- T′-Nd2CuO4 [I4/mmm]: HSE06+D3 (remark: the highest of several in any direction) LO phonon at Γ 636 cm⁻¹
- Cs2AgBiBr6 [Fm-3m]: RPBE (remark: the highest of several) LO phonon at Γ 147 cm⁻¹